Computed values

Task: estimate the DD-PBE0 on HSE06 geometries result for Zr-site Os (OsZr) in monoclinic ZrO2 (space group No. 14) (charge +2, spin 1, about C1 symmetry, nucleus: Os with 7 O at 1.88 to 2.10 Å, part of the defect and with the most spin) (remark: transition-metal guests' couplings missed their lab check; the orbital term is left out, and may be large; the isotropic part lacks core polarization).
Answer: dipolar hyperfine coupling constant T of ¹⁸⁹Os (A∥ = A_iso + 2T) 23.1 MHz

Task: estimate the DD-PBE0 on HSE06 geometries result for Si-site Os (OsSi) in quartz (SiO2) (space group No. 154) (charge +2, spin 1, about C2 symmetry, nucleus: Os with 4 O at 1.77 to 1.78 Å, part of the defect and with the most spin) (remark: transition-metal guests' couplings missed their lab check; the ground state is unsure; the orbital term is left out, and may be large; the isotropic part lacks core polarization).
Answer: dipolar hyperfine coupling constant T of ¹⁸⁹Os (A∥ = A_iso + 2T) -11.4 MHz